Calculations on Zr3Sc3Ru2Pd4 [I4/mmm, tetragonal] (under biaxial strain of +1.6% in the (110) plane, other dimensions fixed) with TM yield an average DOS within approximately ±0.4 eV of the Fermi level of 0.706 states/eV per atom.
Calculations on ScSi2 [P21/m] with HISS yield an average DOS within approximately ±0.4 eV of the Fermi level of 0.304 states/eV per atom.